Calculated properties

initially unpassivated 4H-SiC(11-20) with 1.9 nm⁻² adsorbed H, 1.07 nm² surface cell / RPBE//r2SCAN+rVV10 (remark: r2SCAN+rVV10 missed its lab check on level shifts) / vacuum-level shift ΔE_vac from the unmodified surface, with the slab-interior potential as reference: -0.15 eV
HCOO on Ir(111) with 2.9 preadsorbed CH2CHCH2 per nm², surface cell area 1.03 nm² / RPBE//rev-vdW-DF2 (remark: the same calculation in rev-vdW-DF2 missed its lab check on clean surfaces) / formation energy referenced to gas-phase H2O, CH4 and H2: 2.46 eV / adsorption energy difference from the bare surface (positive if weaker): 0.43 eV
hexagonal GaN, vacancy-In pair (VGa–InGa), charge -1, spin 1, about Cs symmetry, nucleus: N with 3 Ga at 1.92 to 1.93 Å, with the most spin, mean of 2 alike / HSE06 / p-orbital spin population in the atom's PAW sphere: 0.534 electrons
amorphous In2O3, In atom (bonded to 6 O; 3.56 Å from the defect) at an O vacancy (charge +2; the missing O was bonded to 3 In; nearest metals In at 2.3 Å, In at 2.3 Å, In at 2.6 Å, In at 3.0 Å and In at 3.5 Å) / r2SCAN (remark: such values missed their lab check, which had only other elements; a learned potential made the glass; includes a lasting rearrangement of the glass) / C_Q(¹¹⁵In): 179 MHz / asymmetry parameter η of the electric field gradient tensor: 0.79
a-GaZnO (Ga:Zn = 1:1), O atom (bonded to 1 Ga and 3 Zn; 3.34 Å from the defect) (the lower in coupling of 2 such) at interstitial H (charge -1; as a hydroxyl; nearest metals Zn at 2.4 Å, Ga at 2.4 Å, Zn at 2.4 Å, Zn at 2.6 Å and Ga at 3.2 Å) / HSE06 on r2SCAN geometries (remark: such values missed their lab check; a learned potential made the glass; metals trap two of the electrons; includes a lasting rearrangement of the glass) / NQCC C_Q for ¹⁷O: -3.13 MHz
clean Cu(110) single-crystal surface, ordered monolayer of the phosphonic acid C12H27O3P (R-PO(OH)2 → RPO3H* + ½ H2, R = dodecyl), 3.72 molecules/nm², 1 per cell / optB88-vdW on rev-vdW-DF2 geometries (remark: not checked against measurements; noisy by about 0.05 eV) / WF of the uncoated surface: 4.77 eV
Sc in place of one Ni atom 1.7 Å below the Ni/Si-terminated NiSi(111) surface, axes b < a < c, Sc relaxes off the site / rev-vdW-DF2 (remark: this method missed its lab check on pure metals; a host atom moved far off its site; metastable, as a structure with a displaced host atom lies lower) / E_f(Sc_Ni) vs. solid Sc and FM bulk Ni: 0.46 eV
wurtzite AlN in P63mc, C on N's site next to C on N's site, charge +3, Cs symmetry / r2SCAN / d(C–C) at the defect: 1.347 Å / total spin magnetic moment: 1 Bohr magnetons
a-InZnO (In:Zn = 1:2), In atom (neighbours O at 2.09, 2.11, 2.12 and 2.22 Å; nearest metal Zn at 2.99 Å; 1.99 Å from the defect) with the most spin in its sphere at an O vacancy with one H 2.0 Å away (charge 0; as H on metal; the missing O was bonded to 2 In and 2 Zn; the metals nearest to the vacant site are Zn at 1.9 Å, In at 2.0 Å, In at 2.2 Å, Zn at 3.0 Å and Zn at 3.3 Å) / HSE06 on r2SCAN geometries (remark: not checked against measurements; a learned potential made the glass; it may ionize in a larger cell; this method's Ga and In couplings were 30 to 70% too small in two measured radicals; the isotropic part lacks core polarization; this form is never the stable one in HSE06) / isotropic part of the ¹¹⁵In hyperfine tensor: 1589 MHz / principal ¹¹⁵In hyperfine coupling constant of least magnitude: 1521 MHz / middle eigenvalue of the In-115 hyperfine matrix (ordered by magnitude): 1523 MHz / principal ¹¹⁵In hyperfine coupling constant of greatest magnitude: 1723 MHz
Re atom dissolved interstitially in amorphous Ni60Nb40, inserted into the largest voids, then relaxed, average over sites / PBEsol on r2SCAN geometries (remark: the same calculation in r2SCAN missed its lab check; a learned potential made the glass; single hops understate the barrier to diffusion) / E_m of the easiest single hop: 1.67 eV
a-InZnO (In:Zn = 1:1), O atom (bonded to 2 In and 2 Zn; 3.82 Å from the defect) at an O vacancy with one H 2.0 Å away (charge -1; as H on metal; the missing O was bonded to 3 In and 1 Zn; the metals nearest to the vacant site are Zn at 1.5 Å, In at 2.0 Å, In at 2.3 Å, In at 2.8 Å and In at 3.0 Å) / LAK on r2SCAN geometries (remark: such values missed their lab check; a learned potential made the glass; it may ionize in a larger cell; metals trap two of the electrons, and in HSE06 such forms are almost never as stable as charge +1) / NQCC C_Q for ¹⁷O: -3.28 MHz
Al(N(CH3)2)2(CH3O) adsorbed on Al-terminated D023-ZrAl3(110) / detailed balance with unit sticking on r2SCAN+rVV10//rev-vdW-DF2 (remark: the same calculation in rev-vdW-DF2 missed its lab check on binding energies) / log10 k_des (s⁻¹) at 200 °C: -16.7 / log10 k_des (s⁻¹) at 300 °C: -10.1 / log10 k_des (s⁻¹) at 400 °C: -5.5
perovskite KTaO3 with 1 Nb for Ta in 8 formula units, stress-free, space group R3m, pseudocubic axes a ≤ b ≤ c, single domain at 0 K and fixed strain / r2SCAN+rVV10 with PBEsol's Born charges and ε∞ (remark: this method missed its lab check; functionals disagree on whether it's polar; the soft mode is very sensitive to the pseudopotentials; the cell is polar, so this may be a frozen ferroelectric's response) / mean static relative permittivity: 268 / static dielectric constant along a: 268 / b-axis static dielectric constant: 268 / c-axis static κ: 268
subsurface interstitial O under the Si/Ti-terminated Ti5Si3(0001) surface, 2.1 O atoms/nm², most stable site up to 2.15 Å deep / rev-vdW-DF2 / O vibrational frequency (lowest of three modes, frozen lattice): 389 1/cm / vibrational wavenumber of O in the frozen host (intermediate mode of three): 413 1/cm / frozen-host frequency of the hardest of the three vibrational modes of the oxygen atom: 414 1/cm
h-BN in P63/mmc, O-O pair (ON–ON), at the measured lattice, charge -1, spin 1/2, about C1 symmetry, nucleus: O with 2 B at 1.37 Å, part of the defect, 2.56 Å from the atom with the most spin / DD-PBE0 on HSE06 geometries / isotropic hyperfine interaction with the oxygen-17 nucleus: -4.06 MHz / ¹⁷O anisotropic hfi parameter (A∥ − a)/2: -0.69 MHz / ∫(ρ↑ − ρ↓) dV over the atom's Voronoi cell: 0.008 electrons
amorphous SiO2 with 4.1 F per nm², etch step (*O)SiF3 + ClF3(g) → *OClF2 + SiF4(g) (ClF3 breaking the last Si-O back bond; once the site has reacted with 2 HF), at the Si that starts bonded to F at 1.56, F at 1.57, F at 1.57 and O at 1.60 Å, whose 1.60 Å bond breaks, 1.45 nm² cell / r2SCAN+rVV10 (remark: one patch of a glass that a learned potential made; one site of one small amorphous model; the surface is metastable, as it has a lower form) / length of the new oxygen–chlorine bond in the reaction product: 1.76 Å